* a-InGaZnO4 at a low density of 5.24 g/cm³, Ga atom (neighbours O at 1.84, 1.85 and 1.85 Å; H at 1.67 Å; nearest metal Zn at 2.86 Å; 1.67 Å from the defect) at an O vacancy holding one H (charge 0; as H on metal; the missing O was bonded to 2 Ga and 1 Zn; nearest metals Ga at 2.1 Å, Ga at 2.5 Å, Zn at 2.7 Å, Ga at 3.4 Å and In at 3.4 Å): r²SCAN (remark: a learned potential made the glass; this form is never the stable one in HSE06) integrated s spin density within the atom's PAW sphere 0.016 electrons, p component of the local spin magnetization in the PAW sphere 0.022 electrons, d contribution to the atomic spin moment inside the PAW sphere 0.004 electrons
* the reaction SiH3N(C(CH3)(NCH(CH3)2))(CH(CH3)2)* → iPr-amd* + SiH3* on Ni/Si-terminated NiSi(111), iPr-amd: N,N'-diisopropylacetamidinate: harmonic transition-state theory on r2SCAN+rVV10//rev-vdW-DF2 (remark: the same calculation in rev-vdW-DF2 missed its lab check on barriers; a lower, chelated state may have been missed) 200 °C forward rate constant, log10(k/s⁻¹) 4.7, 300 °C forward rate constant, log10(k/s⁻¹) 6.1, 400 °C forward rate constant, log10(k/s⁻¹) 7.0
* cleavage of the Ti–O bond by H3PO4 in water for the Ti(OH)3-OTi(OH)3 cluster model of TiO2, 1 additional explicit water molecule(s), 1 M etchant, pathway starting with coordination of the new group to the metal: LC-ωPBE-D3(BJ)/SMD//B3LYP-D4 (remark: this method missed its lab check; in ωB97M-V/SMD it lies below a neighboring minimum, so is no barrier from that side; includes the metal's uptake of water; the metal may hold too few waters; forms with a further bridge, which can be much lower, were left out) Gibbs free energy change at 25 °C on going from the separated reactants to transition state 4 (breaking of the Ti-O bond) 3.0 kJ mol⁻¹
* wurtzite GaN, (Vac_N–Mn_Ga) defect complex, charge -1, spin 2, about C1 symmetry, nucleus: Ga with 3 N at 1.96 to 2.00 Å, 2.82 Å from the atom with the most spin: PBEsol on HSE06 geometries (remark: may be spin-contaminated; the isotropic part lacks core polarization) ⁶⁹Ga isotropic hyperfine coupling -44.5 MHz, Ga-69 dipolar hyperfine constant A_dip (A∥ = A_iso + 2A_dip) -2.01 MHz
* W (bcc) sigma-5 (310)[001] symmetric tilt boundary containing Ru, 0.79 nm² per solute atom: PBEsol (remark: only its sign in r2SCAN was checked against measurements) ΔW_sep per solute atom (Rice-Wang), solute at the most stable site of either fracture surface, negative for embrittlement -0.56 eV
* non-crystalline Ga-Zn oxide of metal composition Ga:Zn = 5:1, O atom (neighbours Ga at 1.84 Å (which has 4 O), Ga at 1.87 Å (4 O), Ga at 1.97 Å (5 O); 3.14 Å from the defect) at an O vacancy (charge +2; the missing O was bonded to 3 Ga; nearest metals Ga at 1.5 Å, Ga at 2.0 Å, Ga at 2.8 Å, Ga at 3.0 Å and Ga at 3.4 Å): r²SCAN (remark: such values missed their lab check; a learned potential made the glass) ¹⁷O NMR quadrupolar coupling parameter C_Q 6.09 MHz, η_Q 0.13
* interstitial hydrogen in amorphous indium zinc oxide (In:Zn = 1:5): DD-PBE0 (remark: a learned potential made the glass; not checked against measurements; some of its traps are shallow in r2SCAN, and may ionise in a larger cell) standard deviation of the ε(+1/-1) transition level across defect sites 0.19 eV
* Zn2SnO4 (P4122) with 3.12% of the Zn atoms replaced by W (7.7×10²⁰ cm⁻³), ordered array of neutral impurities, 6 nearest-neighbor O, pure host's r2SCAN lattice, local symmetry 2, spin-orbit coupling neglected: TASK on r2SCAN geometries (remark: the same calculation in HSE06 missed its lab check) calculated E_g(charged) − E_g(neutral) for the undoped host with as many extra electrons in jellium -0.028 eV, absorption-edge upshift ΔE (undoped host + jellium, same electron concentration n) 0.858 eV, electron effective mass from the plasma frequency (undoped host in jellium, same n) 0.414 m₀, unscreened plasma frequency of the undoped host with the same number of electrons in a jellium background 1.60 eV